We ran r²SCAN on TmPd2Si2 (space group I4/mmm) and found that its G is 55.7 GPa, its Young's modulus is 148 GPa, its Poisson ratio is 0.33, its theoretical density is 8.75 g/cm3, its hydrostatic bulk modulus is 144 GPa and its universal elastic anisotropy index is 0.28.
We ran r²SCAN on LaYIn3 (space group Cmcm) and found that its G is 30.9 GPa, its Young's modulus is 78.3 GPa, its Poisson ratio is 0.27, its theoretical density is 6.77 g/cm3, its hydrostatic bulk modulus is 52.2 GPa and its universal elastic anisotropy index is 2.6.
When Ba2ZnF6 (space group I4/mmm) is calculated with r²SCAN, the G is 30.5 GPa, the Young's modulus is 79.5 GPa, the Poisson ratio is 0.30, the theoretical density is 5.56 g/cm3, the hydrostatic bulk modulus is 66.6 GPa and the universal elastic anisotropy index is 0.53.
When Ba3SrU2O9 (space group C2) is calculated with r2SCAN+U, the G is 44.2 GPa, the Young's modulus is 116 GPa, the Poisson ratio is 0.32, the theoretical density is 7.16 g/cm3, the hydrostatic bulk modulus is 104 GPa and the universal elastic anisotropy index is 0.10.
We ran r2SCAN+rVV10 on Mg2CdSe3 (space group Cc) and found that its G is 16.2 GPa, its Young's modulus is 43.9 GPa, its Poisson ratio is 0.36, its theoretical density is 4.11 g/cm3, its hydrostatic bulk modulus is 51.6 GPa and its universal elastic anisotropy index is 1.3.
When TlCaP3O9 (space group P-6c2) is calculated with r²SCAN, the G is 19.5 GPa, the Young's modulus is 51.8 GPa, the Poisson ratio is 0.33, the theoretical density is 3.69 g/cm3, the hydrostatic bulk modulus is 50.6 GPa and the universal elastic anisotropy index is 0.03.
We ran r²SCAN on Ca3Au2Si3 (space group Cmcm) and found that its G is 37.1 GPa, its Young's modulus is 88.7 GPa, its Poisson ratio is 0.20, its theoretical density is 5.61 g/cm3, its hydrostatic bulk modulus is 42.6 GPa and its universal elastic anisotropy index is 0.74.
When Nb3SiB (space group Cmcm) is calculated with r²SCAN, the G is 116 GPa, the Young's modulus is 293 GPa, the Poisson ratio is 0.27, the theoretical density is 7.08 g/cm3, the hydrostatic bulk modulus is 207 GPa and the universal elastic anisotropy index is 0.65.
We ran r²SCAN on Sr3RhIn3Ge2 (space group P-62m) and found that its G is 31.0 GPa, its Young's modulus is 78.5 GPa, its Poisson ratio is 0.26, its theoretical density is 6.28 g/cm3, its hydrostatic bulk modulus is 55.0 GPa and its universal elastic anisotropy index is 0.60.
We ran r²SCAN on Zr4MnNiP2 (space group Pm) and found that its G is 83.4 GPa, its Young's modulus is 209 GPa, its Poisson ratio is 0.25, its theoretical density is 6.53 g/cm3, its hydrostatic bulk modulus is 142 GPa and its universal elastic anisotropy index is 0.19.
When Ca3AgAl3Ge2 (space group P-62m) is calculated with r²SCAN, the G is 52.2 GPa, the Young's modulus is 123 GPa, the Poisson ratio is 0.18, the theoretical density is 4.00 g/cm3, the hydrostatic bulk modulus is 63.6 GPa and the universal elastic anisotropy index is 0.13.
When C7H5CuN6S (space group P2_1/c) is calculated with r2SCAN+rVV10, the G is 6.8 GPa, the Young's modulus is 18.7 GPa, the Poisson ratio is 0.36, the theoretical density is 2.04 g/cm3, the hydrostatic bulk modulus is 17.3 GPa and the universal elastic anisotropy index is 8.3.
We ran r2SCAN+U on PbUCl6 (space group P-31c) and found that its G is 7.7 GPa, its Young's modulus is 20.0 GPa, its Poisson ratio is 0.29, its theoretical density is 4.32 g/cm3, its hydrostatic bulk modulus is 15.4 GPa and its universal elastic anisotropy index is 1.8.
When Mg4NiO5 (space group C2/m) is calculated with r2SCAN+U, the G is 130 GPa, the Young's modulus is 312 GPa, the Poisson ratio is 0.20, the theoretical density is 4.23 g/cm3, the hydrostatic bulk modulus is 175 GPa and the universal elastic anisotropy index is 0.06.
We ran r2SCAN+rVV10 on BiAuS2 (space group R-3m) and found that its G is 7.0 GPa, its Young's modulus is 20.3 GPa, its Poisson ratio is 0.44, its theoretical density is 6.97 g/cm3, its hydrostatic bulk modulus is 43.8 GPa and its universal elastic anisotropy index is 21.
When La8PtGe5 (space group I-4) is calculated with r²SCAN, the G is 25.2 GPa, the Young's modulus is 65.1 GPa, the Poisson ratio is 0.29, the theoretical density is 6.77 g/cm3, the hydrostatic bulk modulus is 52.1 GPa and the universal elastic anisotropy index is 0.36.